DFT results

When NaV₂O₄ [Pnma] (element: Na) is calculated with r²SCAN+U, the mean Na extraction potential from full to zero Na content is 2.76 V.